binary-encounter-Bethe (BEB) theory on G0W0 levels//ωB97X-D3(BJ) gives gaseous AlCl(NH3) (name: amminechloroaluminium) (remark: not checked against measurements) a σ_ion (total, electron impact, 8 eV) of 0.102 Å², a σ_ion (total, electron impact, 10 eV) of 0.900 Å², a σ_ion (total, electron impact, 12 eV) of 1.84 Å², a σ_ion (total, electron impact, 15 eV) of 3.61 Å², a σ_ion (total, electron impact, 20 eV) of 6.06 Å² and a σ_ion (total, electron impact, 30 eV) of 9.04 Å². binary-encounter-Bethe (BEB) theory on G0W0 levels//ωB97X-D3(BJ) predicts that gaseous Ir(acac)2 (name: bis(acetylacetonato)iridium) (remark: not checked against measurements) has a σ_ion (total, electron impact, 8 eV) of 0.343 Å², a σ_ion (total, electron impact, 10 eV) of 1.88 Å², a σ_ion (total, electron impact, 12 eV) of 3.90 Å², a σ_ion (total, electron impact, 15 eV) of 7.75 Å², a σ_ion (total, electron impact, 20 eV) of 16.2 Å² and a σ_ion (total, electron impact, 30 eV) of 28.2 Å². binary-encounter-Bethe (BEB) theory on G0W0 levels//ωB97X-D3(BJ) gives gaseous TaCl3Br (name: bromotrichlorotantalum) (remark: not checked against measurements) a σ_ion (total, electron impact, 8 eV) of 0.0590 Å², a σ_ion (total, electron impact, 10 eV) of 0.291 Å², a σ_ion (total, electron impact, 12 eV) of 0.636 Å², a σ_ion (total, electron impact, 15 eV) of 3.17 Å², a σ_ion (total, electron impact, 20 eV) of 8.08 Å² and a σ_ion (total, electron impact, 30 eV) of 14.1 Å². binary-encounter-Bethe (BEB) theory on G0W0 levels//ωB97X-D3(BJ) gives gaseous CaS (name: calcium monosulfide) (remark: not checked against measurements) a σ_ion (total, electron impact, 8 eV) of 1.98 Å², a σ_ion (total, electron impact, 10 eV) of 4.82 Å², a σ_ion (total, electron impact, 12 eV) of 7.06 Å², a σ_ion (total, electron impact, 15 eV) of 9.42 Å², a σ_ion (total, electron impact, 20 eV) of 11.8 Å² and a σ_ion (total, electron impact, 30 eV) of 13.8 Å².